First-principles data

amorphous In-Ga-Zn oxide (In:Ga:Zn = 2:1:1), O atom (bonded to 1 In, 1 Ga and 1 Zn; 2.73 Å from the defect) at an O vacancy holding two H (charge +2; as one H on metal and a hydroxyl; the missing O was bonded to 1 In, 1 Ga and 1 Zn; nearest metals Ga at 1.8 Å, Zn at 2.1 Å, In at 2.1 Å, Ga at 3.0 Å and Zn at 3.6 Å) / LAK on r2SCAN geometries (remark: such values missed their lab check; a learned potential made the glass; includes a lasting rearrangement of the glass) / quadrupole coupling C_Q of ¹⁷O 3.42 MHz
amorphous InGaZnO4 of low density (5.53 g/cm³), O atom (bonded to 3 In; 3.23 Å from the defect) at an O vacancy (charge 0; the missing O was bonded to 2 In and 2 Zn; nearest metals In at 1.6 Å, In at 1.9 Å, Zn at 2.4 Å, Zn at 3.1 Å and Ga at 3.6 Å) / LAK on r2SCAN geometries (remark: such values missed their lab check; a learned potential made the glass) / quadrupole coupling C_Q of ¹⁷O 3.77 MHz
amorphous phase of In-Ga-Zn-O with 1:1:2 cation stoichiometry, O atom (bonded to 2 In, 1 Ga and 1 Zn at 1.99 to 2.20 Å), pristine structure from quench run 6 / r2SCAN with semicore states (remark: such values missed their lab check; a learned potential made the glass) / quadrupole coupling C_Q of ¹⁷O -2.73 MHz
amorphous In-Ga-Zn oxide (In:Ga:Zn = 3:1:1), O atom (bonded to 3 In and 1 Ga; 3.31 Å from the defect) at interstitial H (charge -1; as a hydroxyl; nearest metals In at 2.7 Å, In at 2.7 Å, In at 2.9 Å, In at 3.0 Å and Ga at 3.0 Å) / r2SCAN (remark: such values missed their lab check; a learned potential made the glass; metals trap two of the electrons, and in HSE06 such forms are almost never as stable as charge +1) / quadrupole coupling C_Q of ¹⁷O -1.40 MHz / field-gradient asymmetry η 0.62
amorphous phase of In-Ga-Zn-O with 5:1:6 cation stoichiometry, O atom (bonded to 2 In and 1 Zn; 2.89 Å from the defect) at interstitial H (charge +1; as a hydroxyl; nearest metals Zn at 2.6 Å, In at 2.7 Å, In at 2.7 Å, In at 2.9 Å and Zn at 2.9 Å) / LAK on r2SCAN geometries (remark: such values missed their lab check; a learned potential made the glass) / quadrupole coupling C_Q of ¹⁷O 4.42 MHz
amorphous In-Ga-Zn oxide (In:Ga:Zn = 3:1:2), O atom (bonded to 2 In and 1 Zn; to 3 In and 1 Zn without the defect; 2.60 Å from the defect) at an O vacancy holding one H (charge +1; as H on metal; the missing O was bonded to 2 In and 1 Ga; nearest metals Ga at 1.8 Å, In at 2.2 Å, In at 2.4 Å, Ga at 3.4 Å and Zn at 3.5 Å) / HSE06 on r2SCAN geometries (remark: such values missed their lab check; a learned potential made the glass) / quadrupole coupling C_Q of ¹⁷O 5.35 MHz
amorphous phase of In-Ga-Zn-O with 4:2:3 cation stoichiometry, O atom (bonded to 1 In, 1 Ga and 2 Zn; to 1 In, 1 Ga and 1 Zn without the defect; 2.80 Å from the defect) at an O vacancy holding two H (charge 0; as two H on metals; the missing O was bonded to 2 In and 2 Ga; nearest metals Ga at 1.7 Å, Ga at 2.2 Å, In at 2.4 Å, In at 2.4 Å and Zn at 3.6 Å) / LAK on r2SCAN geometries (remark: such values missed their lab check; a learned potential made the glass) / quadrupole coupling C_Q of ¹⁷O 3.28 MHz
amorphous ternary oxide containing indium and zinc in a mole ratio of 1 to 3, O atom (bonded to 4 Zn; 3.21 Å from the defect) at interstitial H (charge +1; as a hydroxyl; nearest metals Zn at 2.1 Å, Zn at 2.4 Å, In at 2.6 Å, In at 2.7 Å and Zn at 2.7 Å) / HSE06 on r2SCAN geometries (remark: such values missed their lab check; a learned potential made the glass; includes a lasting rearrangement of the glass) / quadrupole coupling C_Q of ¹⁷O 4.24 MHz
amorphous In-Ga oxide (In:Ga = 1:2), O atom (bonded to 1 In and 3 Ga; 3.04 Å from the defect) at an O vacancy (charge 0; the missing O was bonded to 1 In and 3 Ga; nearest metals In at 1.8 Å, Ga at 1.9 Å, Ga at 2.3 Å, Ga at 2.3 Å and Ga at 3.2 Å) / LAK on r2SCAN geometries (remark: such values missed their lab check; a learned potential made the glass) / quadrupole coupling C_Q of ¹⁷O -1.27 MHz
In2O3 with an amorphous structure, O atom (neighbours In at 2.07 Å (which has 4 O), In at 2.13 Å (5 O), In at 2.16 Å (5 O); 2.73 Å from the defect) at an O vacancy holding two H (charge 0; as two H on metals; the missing O was bonded to 4 In; nearest metals In at 2.0 Å, In at 2.1 Å, In at 2.9 Å, In at 3.2 Å and In at 3.6 Å) / r2SCAN (remark: such values missed their lab check; a learned potential made the glass; the structure isn't a minimum in HSE06) / quadrupole coupling C_Q of ¹⁷O 5.52 MHz / field-gradient asymmetry η 0.39
amorphous phase of In-Ga-Zn-O with 1:3:2 cation stoichiometry, O atom (bonded to 2 Ga and 1 Zn at 1.84 to 2.00 Å), pristine structure from quench run 7 / r2SCAN (remark: such values missed their lab check; a learned potential made the glass) / quadrupole coupling C_Q of ¹⁷O 4.09 MHz / field-gradient asymmetry η 0.78
amorphous phase of In-Ga-Zn-O with 5:1:3 cation stoichiometry, O atom (bonded to 2 In and 1 Ga; 3.79 Å from the defect) at an O vacancy holding one H (charge +1; as H on metal; the missing O was bonded to 3 In and 1 Zn; nearest metals Zn at 1.6 Å, In at 2.1 Å, In at 2.6 Å, Zn at 3.0 Å and In at 3.0 Å) / HSE06 on r2SCAN geometries (remark: such values missed their lab check; a learned potential made the glass) / quadrupole coupling C_Q of ¹⁷O 3.85 MHz